{"formula": "monoclinic zirconium oxide", "case": "Zr-site Ir (Ir_Zr), net spin 1 μB at charge 0 and 0 μB at charge -1", "xc": "HISS", "remark": "such values missed their lab check", "emission width at 0 K (electron capture at charge 0) [eV]": 0.55}
{"formula": "alpha-aluminium oxide", "sg": "No. 167", "case": "Mo interstitial defect (Mo_i), net spin 2 μB at charge +4 and 3 μB at charge +3", "xc": "DFT-r2SCAN", "remark": "the same atoms are lower as another defect; an unsure charge correction; such values missed their lab check", "emission width at 0 K (electron capture at charge +4) [eV]": 0.75}
{"formula": "beta-trisilicon tetranitride", "sg": "No. 176", "case": "vacancy-H pair (V_Si–H_i), net spin 0 μB at charge +1 and 1 μB at charge 0, in a metastable form at charge 0", "xc": "DD-r²SCAN", "remark": "the same atoms are lower as another defect; such values missed their lab check", "emission width at 0 K (electron capture at charge +1) [eV]": 0.64}
{"formula": "elemental silicon-I", "case": "Au-Se pair (Au_Si–Se_Si), net spin 2 μB at charge +1 and 1 μB at charge 0", "xc": "HISS", "remark": "the spin is unsure; such values missed their lab check", "emission width at 0 K (electron capture at charge +1) [eV]": 0.11, "emission width at 0 K (hole capture at charge 0) [eV]": 0.13}
{"formula": "cubic gallium(III) phosphide", "case": "interstitial Ga (Ga_i), net spin 1 μB at charge +2 and 0 μB at charge +1, in a metastable form at charge +1", "xc": "DFT-r2SCAN", "remark": "such values missed their lab check", "emission width at 0 K (electron capture at charge +2) [eV]": 0.14, "emission width at 0 K (hole capture at charge +1) [eV]": 0.14}
{"formula": "cubic gallium(III) arsenide", "case": "Ga-H pair (Ga_As–H_i), net spin 1 μB at charge 0 and 0 μB at charge -1", "xc": "HISS", "remark": "such values missed their lab check", "emission width at 0 K (electron capture at charge 0) [eV]": 0.20, "emission width at 0 K (hole capture at charge -1) [eV]": 0.15}
{"formula": "wurtzite aluminium nitride", "case": "interstitial N (N_i), net spin 2 μB at charge +1 and 1 μB at charge 0", "xc": "DFT-r2SCAN", "remark": "such values missed their lab check", "emission width at 0 K (electron capture at charge +1) [eV]": 0.53}
{"formula": "diamond (carbon)", "case": "Ge-H pair (Ge_C–H_i), net spin 0 μB at charge +1 and 1 μB at charge 0", "xc": "HISS", "remark": "it has rearranged away from the named sites; the pair isn't bound at some charges; such values missed their lab check", "emission width at 0 K (electron capture at charge +1) [eV]": 0.70, "emission width at 0 K (hole capture at charge 0) [eV]": 0.19}